First-principles data

The reaction Hf(NMe2)4 → HfC8H24N4(H)* (in which the surface's O-H bond parts, with what it took from the surface in brackets; Hf(NMe2)4 = tetrakis(dimethylamido)hafnium) at a full inhibitor layer of CF3C2H4SH (bound by CF3C2H4SH + OH* → C3H4SF3* + H2O; 3.3 per nm²) on non-crystalline HfO2 with 6.7 surface OH groups per square nanometer (1.19 nm² supercell, gas pressure 10 Pa) was studied in transition-state theory on rev-vdW-DF2//r2SCAN+rVV10 (remark: not checked against measurements; from a constrained structure, not a true saddle; one patch of a glass that a learned potential made; the product can fall back, so it assumes a further step that takes 1 s; with estimated vibrations), where its log10 of the net rate per site in s⁻¹, ignoring competing reactions (150 °C) equals -8.5, its log10 of the net rate per site in s⁻¹, ignoring competing reactions (250 °C) equals -10.9 and its log10 of the net rate per site in s⁻¹, ignoring competing reactions (350 °C) equals -12.5.
The reaction C4H7O2* + H2 → nPrCOOH + H* at a full inhibitor layer of butanoic acid (bound by nPrCOOH + OH* → C4H7O2* + H2O; 3.4 per nm²) on amorphous SiO2 with 4.1 OH per nm² (1.45 nm² cell, gas at 10 Pa) was studied in transition-state theory on optB88-vdW//r2SCAN+rVV10 (remark: r2SCAN+rVV10 missed its lab check on layers' densities and losses; a lower path may exist; one patch of a glass that a learned potential made; the loss may only thin the layer; the saddle covers only part of the step; the slab has a lower form), where its log10 of the net rate per site in s⁻¹, ignoring competing reactions (150 °C) equals -16.1, its log10 of the net rate per site in s⁻¹, ignoring competing reactions (250 °C) equals -12.6, its log10 of the net rate per site in s⁻¹, ignoring competing reactions (350 °C) equals -10.3 and its log10 of the net rate per site in s⁻¹, ignoring competing reactions (450 °C) equals -8.6.
The reaction Ru(tmm)(CO)3 → Ru(tmm)(CO)2* + CO* (Ru(tmm)(CO)3 = tricarbonyl(trimethylenemethane)ruthenium) at a full inhibitor layer of HCOOH (bound by HCOOH → CHO2* + ½ H2; 6.7 per nm²) on clean Cu(111) (1.48 nm² supercell, gas pressure 10 Pa) was studied in transition-state theory on rev-vdW-DF2//r2SCAN+rVV10 (remark: not checked against measurements; a lower path may exist; from a constrained structure, not a true saddle; the inhibitors move aside, over an unknown barrier; the product can fall back, so it assumes a further step that takes 1 s; with estimated vibrations), where its log10 of the net rate per site in s⁻¹, ignoring competing reactions (150 °C) equals -24.8, its log10 of the net rate per site in s⁻¹, ignoring competing reactions (250 °C) equals -22.6 and its log10 of the net rate per site in s⁻¹, ignoring competing reactions (350 °C) equals -21.1.
Within transition-state theory on optB88-vdW//r2SCAN+rVV10, the reaction AlHMe2 → C2H6Al* + H* (by C-H scission, on the surface's metal atoms; AlHMe2 = hydridodimethylaluminium) at a full inhibitor layer of butanethiol (bound by BuSH → C4H9S* + ½ H2; 5.6 per nm²) on TiN(100) (clean surface) (1.78 nm² supercell, gas pressure 10 Pa) (remark: not checked against measurements; an unconfirmed saddle; assumes that the H is carried off; its electronic state is in doubt; other bonds change too; the inhibitors move aside, over an unknown barrier; the reference layer relaxed to a lower form; with estimated vibrations) is found to have a log10 of the net rate per site in s⁻¹, ignoring competing reactions (150 °C) of -22.6, a log10 of the net rate per site in s⁻¹, ignoring competing reactions (250 °C) of -18.8 and a log10 of the net rate per site in s⁻¹, ignoring competing reactions (350 °C) of -16.1.